When the (001) surface of Ba6Ga2O [P21/c] (ending in half a plane of O over 2 Ba) is calculated with r²SCAN, the O surface-atom displacement along the outward normal, referenced to the slab center is -0.58 Å.
When a (0001) slab of molybdenum dinitride (MoN$_{2}$) [P$\bar{6}$m2, hexagonal] (outermost layer N, subsurface Mo) is calculated with r²SCAN, the N surface-atom displacement along the outward normal, referenced to the slab center is -0.15 Å.